Computed values

With r²SCAN, we obtain for tetragonal MgZr4Cu [P4/mmm] a mean Bader charge (Mg) of 1.00 e, a mean Bader charge (Zr) of 0.07 e and a mean Bader charge (Cu) of -1.28 e.
Calculations on hexagonal Ca2CuGe3 [P6/mmm] with r²SCAN yield a mean Bader charge (Ca) of 1.41 e, a mean Bader charge (Cu) of -0.44 e and a mean Bader charge (Ge) of -0.80 e.